crystal, space group, system, theory, surface energy of the most stable (010) termination in the Mo-rich limit [J/m²]
Mo3NiB3, "Cmcm, orthorhombic", "face: (0 1 0), rich: Mo", r²SCAN, 3.21